{"compound": "GaAs", "space_group": "No. 216", "system": "compressive loading in the [110] direction, uniaxial stress state", "method": "DFT (r2SCAN)", "lowest phonon frequency (over a small supercell's wavevectors without the translations, negative if imaginary, at 10% compressive strain) [THz]": 1.82, "lowest phonon frequency (over a small supercell's wavevectors without the translations, negative if imaginary, at 14% compressive strain) [THz]": 1.17}